r²SCAN predicts that H in an interstitial position adjacent to a vacant O site in zircon (ZrSiO₄) (defect charge of -3) has a net Bader charge of one oxygen atom located 2.6 Å from the center of the defect, for the higher-valued of 2 kinds of site there of -1.43 e, a Bader charge of one O atom 2.7 Å from the defect center of -1.50 e, a ⟨q_Bader⟩ over 2 O atoms at 2.9 Å from the defect centre of -1.50 e, a Bader charge of one Si atom 3.1 Å from the defect center of 3.18 e, a Bader charge of one O atom 3.1 Å from the defect center of -1.44 e and a ⟨q_Bader⟩ over 2 O atoms at 3.3 Å from the defect centre of -1.50 e.

finite-field PBEsol predicts that those unreacted Si-H bonds that were held in place (9 per cell) around the step B2H6(g) → BH3* + BH3(g) (at two bonded surface atoms (bare Ge and bare Ge)) on otherwise hydrogen-covered silicon (110) face (1.3 nm² surface cell) (remark: not checked against measurements; each bond is taken as a local mode) has a total IR intensity of their stretching modes before the reaction step (electric field normal to the surface) of 65 km/mol.

r²SCAN+rVV10 predicts that the band of the antisymmetric W-O stretch of O bonded to three W (2 modes per cell) at the reacting site after the step MoO2Cl2 → MoOCl2* + O* on bare W(110) (1.1 nm² cell) (remark: such values missed their lab check in r2SCAN+rVV10; the product may have lower forms) has a lowest harmonic normal-mode frequency within the band of 378 cm⁻¹ and a max. harmonic freq. in the band of 398 cm⁻¹.

HSE06 predicts that monoclinic (P21/c) Hf0.25Zr0.75O2 with Ba on 3.12% of the cation sites and compensating vacancies on 1.56% of the O sites (stress-free, one quasi-random Zr24Hf7BaO63 cell) (remark: not checked against measurements) has a mean optical dielectric constant of 4.44.